[ωB97M-V//r2SCAN+rVV10 with a CCSD(T) cluster correction] β-Si3N4(0001) with 6.0 NH2 and 6.0 NH per nm², reaction N-H* + SiH2Cl2 → N-SiH2Cl* + HCl (first ligand exchange), 1.50 nm² cell (remark: not checked against measurements): adsorption energy before reaction (negative if bound) = -0.49 eV, reaction energy (from the separated reactants to the separated products) = -0.04 eV, reaction energy (from the separated reactants to the adsorbed products, before desorption) = -0.60 eV, desorption energy of the gaseous product = 0.56 eV
[DD-PBE0 on HSE06 geometries] α-Al2O3 [R-3c], C on Al's site next to a vacancy of Al, charge +1, spin 3/2, about C1 symmetry, nucleus: Al with 6 O at 1.83 to 1.98 Å, 1.87 Å from the atom with the most spin (remark: a state with opposed spins is lower; the ground state is unsure; the isotropic part lacks core polarization): isotropic ²⁷Al hyperfine coupling a = -9.01 MHz, axial ²⁷Al hyperfine coupling b (A∥ = a + 2b) = 0.40 MHz
[LDA] antipolar ZrO2 (orthorhombic, Pbca, No. 61) with an overall Ge cation-site occupancy of 6.25% and dopants filling consecutive cation planes in sequence parallel to the polar phase's ac plane, relaxed lattice, Zr30Ge2O64 simulation cell (remark: not checked against measurements): shortest edge of the pseudocubic cell = 4.980 Å, middle edge of the pseudocubic cell = 5.013 Å, longest edge of the pseudocubic cell = 5.184 Å
[harmonic transition-state theory on RPBE//rev-vdW-DF2] reaction SiHCl* → SiH* + Cl* on Si-terminated ZrSi2(021) (axes c < a < b): log10 of the forward rate constant in s⁻¹ (200 °C) = 6.3, log10 of the forward rate constant in s⁻¹ (300 °C) = 7.3, log10 of the forward rate constant in s⁻¹ (400 °C) = 8.1, log10 of the backward rate constant in s⁻¹ (300 °C, per site at unit coverages) = 2.4
[RPBE on rescaled PBEsol geometries] copper (Cu) [Fm-3m, No. 225], [1-12] step on the (110) surface, no reconstruction, monolayer-high, from the (13 11 -1) vicinal surface with 12.4 Å wide terraces (remark: the same calculation in r2SCAN+rVV10 missed its lab check): step formation energy per period = 121 meV, step formation energy per length = 26.8 meV/Å
[LAK on r2SCAN geometries] amorphous mixed oxide of indium, gallium and zinc in the atomic proportions 2:1:1, In atom (neighbours O at 2.10, 2.12, 2.15, 2.30 and 2.44 Å; nearest metal Ga at 3.16 Å; 4.57 Å from the defect) at an O vacancy (charge +1; the missing O was bonded to 1 In, 1 Ga and 1 Zn; nearest metals Ga at 1.7 Å, In at 1.9 Å, Zn at 2.0 Å, Ga at 3.2 Å and Zn at 3.5 Å) (remark: a learned potential made the glass; this form is never the stable one in HSE06): net s spin on the atom (in its PAW sphere) = 0.005 electrons, net p spin on the atom (in its PAW sphere) = 0.005 electrons, net d spin on the atom (in its PAW sphere) = 0.002 electrons
[DD-PBE0 on HSE06 geometries] monoclinic ZrO2 [P21/c], vacancy of O, charge -1, spin 1/2, on the O site with 4 Zr at a mean 2.21 Å, about C1 symmetry, nucleus: Zr with 6 O at 2.07 to 2.26 Å, 3.43 Å from the atom with the most spin (remark: hardly checked against measurements for such a metal; the orbital term is left out, and may be large; the isotropic part lacks core polarization): axial ⁹¹Zr hyperfine coupling b (A∥ = a + 2b) = -4.47 MHz
[r2SCAN] In2O3 (Ia-3) with Nb on 6.25% of the In sites (1.9×10²¹ cm⁻³), periodic array of neutral dopants, site beside 6 O, at the undoped r2SCAN lattice, a competing form, moved to the site beside 6 O, site symmetry -3 (remark: not checked against measurements): energy relative to the preferred form with site symmetry 2 = 0.06 eV, mean nearest-neighbor distance of Nb = 2.077 Å, displacement of Nb from the lattice site = 0.00 Å, magnetic moment per dopant = 1.01 μB